Formula, Symmetry, Case, Method, Remark, Result
V + Os system (two neutral atoms in free space), -, "lowest-energy state found, zero impact parameter, as a function of c.m. collision energy", scalar-relativistic MP2, "not checked against measurements; lacks spin-orbit coupling, which matters here; far from CCSD(T), as second order isn't enough", r_min at 1 eV 1.423 angstrom; r_min at 3 eV 1.403 angstrom; r_min at 10 eV 1.338 angstrom; r_min at 30 eV 1.223 angstrom
the reaction Al(CH3)BrCl* → AlBrCl* + CH3* on Al-terminated Al3Ti(110), -, -, harmonic transition-state theory on rev-vdW-DF2, this method missed its lab check on barriers, "base-10 logarithm of the forward reaction rate constant in s⁻¹ at 200 °C 8.7; base-10 logarithm of the forward reaction rate constant in s⁻¹ at 300 °C 9.3; base-10 logarithm of the forward reaction rate constant in s⁻¹ at 400 °C 9.7; log10 kb (s⁻¹ per site, unit coverages) at 300 °C 11.6; log10 γ at 300 °C, γ = reaction probability per gas-surface collision 0.0"
Si on Mo's site in free-standing monolayer 2H-MoTe2, -, -, dielectric-dependent range-separated hybrid r2SCAN, such values missed their lab check, trap level Et − Ev (0/−1) 0.97 eV; trap depth Ec − Et (0/−1) 0.93 eV; (0/-1) transition level referenced to vacuum -4.43 eV
SiMe3Cl adsorbed on bare monoclinic HfO2(001), -, associative (non-dissociative) adsorption at 0.95 nm⁻², ωB97M-V//r2SCAN+rVV10, "not checked against measurements; the surface is metastable, as it has a lower form; at best metastable, as a reacted form is lower in r2SCAN+rVV10; a bond of the surface opens", ΔE_ads (negative means binding) -1.38 eV
gas-phase dissociation 2-C4F8 → CF3CFCCF3 + F, -, parent molecule: (E)-octafluoro-2-butene, ωB97M-V//ωB97X-D3(BJ), not checked against measurements, BDE(0 K) 5.12 eV
amorphous Al2O3 with 7.2 OH per nm², -, "reaction O-H* + Mo(NMe2)4 → O-Mo(NMe2)3* + HNMe2 (Mo(NMe2)4 = tetrakis(dimethylamido)molybdenum) at a full inhibitor layer of (dimethylamino)trimethylsilane (bound by SiMe3(NMe2) + H* → SiC3H9* + C2H7N; 2.7 per nm²), 1.11 nm² cell", r2SCAN+rVV10, one patch of a glass that a learned potential made; the slab has a lower form, H–N distance between the reacting atoms in the transition state 1.52 angstrom; Mo–O distance between the reacting atoms in the transition state 2.35 angstrom; O–H distance between the reacting atoms in the transition state 1.06 angstrom; Mo–N distance between the reacting atoms in the transition state 2.21 angstrom
SrPtIn2, Cmcm, "r2SCAN structure, axes a < c < b", r2SCAN+SOC, -, "ballistic-limit conductance per cross-sectional area, current crossing the (111) plane 0.380 ×10¹⁵ S/m²"
a-InGaZnO₄ model prepared by cooling at 3 K/ps, -, "O atom (bonded to 3 In and 1 Ga; 3.94 Å from the defect) at interstitial H (charge +1; as a hydroxyl; nearest metals Ga at 2.3 Å, In at 2.5 Å, In at 2.8 Å, In at 3.1 Å and Zn at 3.2 Å)", r2SCAN, such values missed their lab check; a learned potential made the glass, C_Q (e²qQ/h) of ¹⁷O 2.85 MHz; EFG asymmetry parameter η 0.48
the reaction cyclo[CH2CH2CH2CHCH]* → cyclo[CH2CH2CHCHCH]* + H* on Si-terminated PtSi(011) (axes b < a < c), -, -, harmonic transition-state theory on r2SCAN+rVV10//rev-vdW-DF2, "the same calculation in rev-vdW-DF2 missed its lab check on barriers; no saddle, as the path falls straight to the products", "base-10 logarithm of the forward reaction rate constant in s⁻¹ at 200 °C 1.2; base-10 logarithm of the forward reaction rate constant in s⁻¹ at 300 °C 3.3; base-10 logarithm of the forward reaction rate constant in s⁻¹ at 400 °C 4.8; log10 kb (s⁻¹ per site, unit coverages) at 300 °C 0.8; log10 γ at 300 °C, γ = reaction probability per gas-surface collision 0.0"
dissociation step *Al(CH₃)₂I → *Al(CH₃)I + *CH₃ on the (111) facet of Cu, -, -, RPBE//rev-vdW-DF2, this method puts whole depositions too far uphill; a bond is so stretched that an adsorbate may be little more than its pieces, "surface reaction energy ΔE, each adsorbate in its own cell 0.54 eV"
oxygen vacancy (V_O) in amorphous gallium zinc oxide with Ga:Zn = 1:2, -, averaged over sites, HISS, a learned potential made the glass; not checked against measurements, lowest single-hop migration barrier of the vacancy in charge state +2 0.82 eV
aqueous cleavage of the Si-H bond of SiH(SiH3)2-H (a cluster model of silicon) by HO2⁻ (keeping its O-O bond), -, "1 M etchant, 3 more waters treated explicitly, associative channel", ωB97M-V/C-PCM//B3LYP-D4, this method missed its lab check, activation free energy at 25 °C (largest rise from the reactants or any earlier minimum) 69.0 kJ/mol; log10 of the per-bond transition state theory rate in s⁻¹ at 25 °C in 1 M etchant 0.7
dissociation step *HCOOH → *HCO + *OH on the (111) facet of Mo, -, -, harmonic transition-state theory on optB88-vdW//rev-vdW-DF2, the same calculation in rev-vdW-DF2 missed its lab check on barriers, "base-10 logarithm of the forward reaction rate constant in s⁻¹ at 200 °C 12.7; base-10 logarithm of the forward reaction rate constant in s⁻¹ at 300 °C 12.8; base-10 logarithm of the forward reaction rate constant in s⁻¹ at 400 °C 12.9; log10 kb (s⁻¹ per site, unit coverages) at 300 °C 5.2; log10 γ at 300 °C, γ = reaction probability per gas-surface collision 0.0"
oxygen vacancy with incorporated hydrogen near the interface between amorphous Al₂O₃ and the amorphous InGaZn₄O₇ beneath it, -, at a depth of 0.1 Å in amorphous Al₂O₃ from interface 1, r2SCAN, one site in one model; one charge is only metastable; the passivant doesn't stay bonded at the defect; a nearby site is lower; a lower state of another sort isn't counted; includes a wider rearrangement of the stack; its depth differs with its charge; the same calculation in HSE06 missed its lab check, "trap energy ET − EV for the +3/+2 transition, with respect to the a-InGaZn₄O₇ valence band 2.70 eV"
gas-phase reaction AlBrCl2 → AlCl2 + Br, -, -, a collision-limit estimate on PBE0-D3(BJ) with Lindemann falloff, not checked against measurements, "log k upper limit (base 10, k in s⁻¹) at 300 °C and 100 Pa N₂ -22.9"
the gas-phase dissociative ionization e⁻ + Ga(O)Me → GaO⁺ + CH3 + 2 e⁻, -, -, r2SCAN-D4//ωB97X-D3(BJ), not checked against measurements, minimum energy thermochemically required for the reaction at 0 K 12.69 eV
Br + Lu system (two neutral atoms in free space), -, "lowest state found, referenced to the free atoms", scalar-relativistic Hartree-Fock, not checked against measurements, interatomic potential at 1.4 Å 40.77 eV; interatomic potential at 1.5 Å 26.92 eV; interatomic potential at 1.6 Å 17.26 eV; interatomic potential at 1.8 Å 5.606 eV; interatomic potential at 2 Å -0.183 eV; interatomic potential at 2.2 Å -2.896 eV
gas-phase dissociative electron attachment e⁻ + ZnEt(nPr) → Zn(nPr)⁻ + C2H5, -, -, r2SCAN-D4//ωB97X-D3(BJ), not checked against measurements, minimum energy thermochemically required for the reaction at 0 K 1.82 eV
gaseous Pt(CO)3(PH3), -, name: tricarbonyl(phosphine)platinum, ωB97X-D3(BJ), -, vibrational zero-point energy 1.399 eV
Ga₂O₃ in the amorphous phase, -, "Ga atom (neighbours O at 1.85, 1.91, 1.93 and 2.06 Å; H at 1.63 Å; nearest metal Ga at 2.92 Å; 1.63 Å from the defect) at an O vacancy holding two H (charge +2; as one H on metal and a hydroxyl; the missing O was bonded to 3 Ga; nearest metals Ga at 1.8 Å, Ga at 1.9 Å, Ga at 2.2 Å, Ga at 2.8 Å and Ga at 2.9 Å)", LAK ΔSCF on r2SCAN geometries, "not checked against measurements; a learned potential made the glass; without the cell's charged background, about 0.2 eV higher per unit of positive charge", Ga 2p core-level binding energy shift relative to the Ga average in the defect-free film 0.29 eV
c-boron phosphide, -, -, r2SCAN+rVV10//rev-vdW-DF2, not checked against measurements, formation energy per atom (from α-boron and black phosphorus) -0.5 eV per atom
the gas-phase reaction SiHMe(OEt)2 + NH3 → SiH(NH2)(OEt)2 + CH4, -, -, ωB97M-V//PBE0-D3(BJ), not checked against measurements; the barrier from the reactants' complex may be much higher, "ΔH‡ (298 K), one step, relative to separated reactants 195.7 kJ/mol; single-step Gibbs energy of the transition state relative to separated reactants at 298 K and 1 bar 247 kJ/mol; single-step Gibbs energy of the transition state relative to separated reactants at 500 K and 1 bar 282 kJ/mol; single-step Gibbs energy of the transition state relative to separated reactants at 700 K and 1 bar 316 kJ/mol"
gaseous Ga(NHMe), -, name: (methylamido)gallium, PBE0-D3(BJ)//ωB97X-D3(BJ), not checked against measurements, adiabatic ionization energy 7.73 eV
a-InGaZnO (In:Ga:Zn = 2:1:1), -, "In atom (bonded to 5 O and 1 H; to 6 O without the defect; 1.89 Å from the defect) at an O vacancy holding two H (charge 0; as two H on metals; the missing O was bonded to 1 In, 1 Ga and 1 Zn; nearest metals Zn at 1.5 Å, Ga at 2.0 Å, In at 2.2 Å, Ga at 2.8 Å and Zn at 3.7 Å)", LAK on r2SCAN geometries, "such values missed their lab check, which had only other elements; a learned potential made the glass", ¹¹⁵In quadrupole coupling C_Q (eQV_zz/h) 165 MHz